We ran r²SCAN+D3(BJ)-ATM on a neutral Ti vacancy (6-fold site) in Ti₁₀CuSb₅ (C2, monoclinic) (calculated in a cell of 32 atoms) and found that its electronic density of states near the Fermi level (within about 0.4 eV) is 0.914 states/eV per atom.

We ran PBEsol on Sc₃CoAl₅ (Amm2, orthorhombic) and found that its electronic density of states near the Fermi level (within about 0.4 eV) is 0.548 states/eV per atom.

When Ge substituting for Al in Au2Zn2Al (P2/c) (1 in 6) is calculated with r²SCAN, the electronic density of states near the Fermi level (within about 0.4 eV) is 0.276 states/eV per atom.

We ran HISS on As-site Ge in Ba₄As (Pm3̄m, cubic) (12.5% Ge doping) and found that its electronic density of states near the Fermi level (within about 0.4 eV) is 0.852 states/eV per atom.

When Ba4Au3Zn (Pmm2) is calculated with r²SCAN, the electronic density of states near the Fermi level (within about 0.4 eV) is 0.744 states/eV per atom.

We ran LDA on Fe₃IrSi₄ (R3, rhombohedral) and found that its electronic density of states near the Fermi level (within about 0.4 eV) is 0.762 states/eV per atom, its spin polarisation of the electronic states near the Fermi level is 0.36 % and its largest on-site spin moment is 0.347 μ_B.

When Si-site Bi (site 8 of 8) in Si₄CGe₃ (Pmm2, orthorhombic) (12.5% Bi doping) is calculated with TM, the electronic density of states near the Fermi level (within about 0.4 eV) is 0.223 states/eV per atom.

We ran HSE06 on a neutral Cu-on-Mg antisite (site 2 of 3) in Mg₃PdCu (Cmcm, orthorhombic) (calculated in a cell of 30 atoms) and found that its electronic density of states near the Fermi level (within about 0.4 eV) is 0.283 states/eV per atom.

When a neutral Mn-on-Fe antisite in Mn₂FeSn (F4̄3m, cubic) (calculated in a cell of 32 atoms) is calculated with PBEsol (remark: doubtful), the electronic density of states near the Fermi level (within about 0.4 eV) is 0.733 states/eV per atom, the spin polarisation of the electronic states near the Fermi level is 58.34 %, the total spin moment m_s of the cell is 15.15 μ_B and the largest on-site spin moment is 2.862 μ_B.

We ran PBEsol on In substituting for Al in Cr3Al (Pm-3n) (12.5% In) and found that its electronic density of states near the Fermi level (within about 0.4 eV) is 0.676 states/eV per atom.

When Nb-site Ti (next to 4 Ge, 4 Nb, 4 Ni and 1 Si) in Nb₂Ni₂GeSi (P4mm, tetragonal) (substituted fraction x = 1/8) is calculated with optB88-vdW, the electronic density of states near the Fermi level (within about 0.4 eV) is 0.739 states/eV per atom.

We ran TM on MgAgZn₂ (I4̄m2, tetragonal) and found that its electronic density of states near the Fermi level (within about 0.4 eV) is 0.251 states/eV per atom.